r2SCAN+rVV10 run on titanium hydride (101) (I4/mmm)/magnesium germanium nitride (100) (Pna21) interface finished: closest atomic contact across the interface = 1.98 Å, interfacial dipole = 0.418 eV
r2SCAN+rVV10 run on YbHg(100) (Pm-3m)/rhodium(III) oxide (100) (Pbcn) interface (remark: this method failed a lab check: work of separation) finished: W_sep = 4.59 J/m^2
r2SCAN+rVV10 with HSE06 band edges run on sodium hydride (100) (Fm-3m)/zirconia(110) (P21/c) heterointerface, lattice match 2 finished: valence band offset Ev(film) − Ev(substrate) = 0.935 eV, conduction band offset Ec(film) − Ec(substrate) = 0.629 eV
r2SCAN+rVV10 run on P4/mbm Mo3B2(110) on P-3m1 MgO2H2(0001) (remark: this method failed a lab check: work of separation) finished: W_sep = 0.534 J/m^2
r2SCAN+rVV10 run on Fm-3m MgO(100) on Pnnm InS(010) finished: W_sep = 0.330 J/m^2, closest atomic contact across the interface = 2.86 Å, interfacial dipole = -0.208 eV
r2SCAN run on rhombohedral CaTa4N3 [R-3m], partner: GaN(10-10) finished: r²SCAN work of adhesion Wad with GaN(10−10) = 1.78 J/m^2, wetting ratio on GaN(10−10) (r2SCAN) = 0.51, r2SCAN interfacial energy with GaN(10−10) = 1.81 J/m^2
HSE06 run on Tl3Sr2YO8 [P21/m] finished: theoretical Eg = 2.0 eV
r2SCAN with hybrid band edges run on a-Si0.7La0.3O1.35N0.34/4H-SiC (remark: a learned potential made the glass) finished: valence band offset Ev(semiconductor) − Ev(insulator) = 0.886 eV
r2SCAN+rVV10 run on Pd2B(010) (Pnnm)/magnesium oxide (100) (Fm-3m) interface (remark: this method failed a lab check: work of separation) finished: W_sep = 0.813 J/m^2
r2SCAN+rVV10 run on Mo0.75W0.25Te2 on ZrS2 (remark: unreliable, as it has next to no gap) finished: binding energy between the layers = 15.8 meV/Å^2, van der Waals gap = 3.57 Å, interfacial dipole = -0.232 eV
r2SCAN+rVV10 run on Im-3m Cr(110) on F-43m GaSb(110) finished: closest atomic contact across the interface = 2.52 Å, interfacial dipole = 0.264 eV
r2SCAN+rVV10 run on calcium(111) (Fm-3m)/AuZn(111) (Pm-3m) interface, lattice match 3 finished: W_sep = 2.62 J/m^2, closest atomic contact across the interface = 2.84 Å, contact potential = -1.48 eV
r2SCAN+rVV10 run on yttrium monosilicide (111) (Cmcm)/sodium chloride (100) (Fm-3m) interface finished: closest atomic contact across the interface = 2.85 Å, interfacial dipole = 0.885 eV
r2SCAN+rVV10 run on Fm-3m KF(100) on I4/mcm KInTe2(110) finished: W_sep = 0.218 J/m^2, closest atomic contact across the interface = 2.58 Å, interfacial dipole = -0.102 eV
r2SCAN+rVV10 with HSE06 band edges run on film of gold(100) (Fm-3m) on cesium lead bromide (100) (Pm-3m) (remark: this method failed a lab check: a barrier's change between two metals on one substrate) finished: Schottky barrier Φp = 0.349 eV
r2SCAN+U run on K2Fe2SiO6 [P43] finished: misfit strain for the best symmetry-preserving match to sapphire(0001) = 1.1 %, minimal coincident interface area (MCIA) with sapphire(0001) within 2% strain = 30 Å², misfit strain for the best simple symmetry-preserving match to Si(001) = 1.1 %, epitaxial strain on sapphire(0001) (best simple lattice match) = 1.1 %
r2SCAN run on MgPd2 [I4/mmm] finished: mean atomic volume = 15 Å^3/atom
r2SCAN+rVV10 with HSE06 band edges run on I-42d CuAlS2(110) on R-3c LaAlO3(11-20) finished: valence band offset Ev(film) − Ev(substrate) = 2.50 eV, conduction band offset Ec(film) − Ec(substrate) = 0.390 eV
r2SCAN+rVV10 run on sodium fluoride (100) (Fm-3m)/Sr3GeO(010) (Pnma) interface finished: closest atomic contact across the interface = 2.32 Å, interfacial dipole = -0.655 eV
r2SCAN with HSE06 band edges run on Ru2Si on InAlP2(110) (remark: this method failed a lab check: a barrier's change between two contacts on one III–V crystal; this method failed a lab check: a barrier's change between two nitrides or other such compounds on Si or Ge) finished: Schottky barrier Φn = 0.931 eV, Schottky barrier Φp = 1.30 eV
r2SCAN with hybrid band edges run on a-Si0.7Al0.3O1.85/gallium nitride (remark: a learned potential made the glass; this method failed a lab check: barrier for electrons) finished: conduction band offset Ec(insulator) − Ec(semiconductor) = 4.00 eV
r2SCAN+rVV10 with HSE06 band edges run on Fm-3m SrO(100) on Fm-3m CaO(100), fit 2 finished: valence band offset Ev(film) − Ev(substrate) = 0.313 eV, conduction band offset Ec(film) − Ec(substrate) = -0.224 eV
r2SCAN with HSE06 band edges run on CoGa/In2AsP(110) Schottky contact (remark: this method failed a lab check: a barrier's change between two contacts on one III–V crystal; this method failed a lab check: a barrier's change between two nitrides or other such compounds on Si or Ge) finished: Schottky barrier Φn = -0.0475 eV, Schottky barrier Φp = 0.798 eV
r2SCAN+rVV10 run on sodium fluoride (100) (Fm-3m)/YCuS2(100) (Pnma) interface finished: W_sep = 0.491 J/m^2, closest atomic contact across the interface = 2.17 Å, interfacial dipole = -2.26 eV
r2SCAN run on Ti3Si [Pnma] finished: theoretical Eg = 0.0 eV
r2SCAN+rVV10 with HSE06 band edges run on magnesium tungstate (11-1) (P2/c)/zirconia(11-1) (P21/c) heterointerface, lattice match 2 finished: valence band offset Ev(film) − Ev(substrate) = -0.868 eV, conduction band offset Ec(film) − Ec(substrate) = -1.26 eV
r2SCAN+rVV10 run on gold(100) (Fm-3m)/tin dioxide (110) (P42/mnm) interface (remark: this method failed a lab check: work of separation) finished: W_sep = 1.19 J/m^2
r2SCAN+rVV10 run on cesium fluoride (100) (Fm-3m)/lead sulfide (100) (Fm-3m) interface, lattice match 2 finished: W_sep = 0.295 J/m^2, closest atomic contact across the interface = 2.38 Å, interfacial dipole = -0.954 eV
r2SCAN+rVV10 run on beryllium oxide (0001)A (P63mc)/molybdenum disulfide (0001) (P63/mmc) interface finished: closest atomic contact across the interface = 2.97 Å
r2SCAN+rVV10 run on aluminum(110) (Fm-3m)/Cs2PtC2(10-10) (P-3m1) interface finished: closest atomic contact across the interface = 3.90 Å, interfacial dipole = 2.40 eV
r2SCAN run on tetragonal Li3Zn2Be8B3O16 [P-4] finished: enthalpy of formation = -2.6 eV per atom
r2SCAN+rVV10 run on F-43m ZnTe(111)B on R-3m Sb2Te3(0001) finished: W_sep = 0.374 J/m^2, closest atomic contact across the interface = 2.70 Å, interfacial dipole = 1.36 eV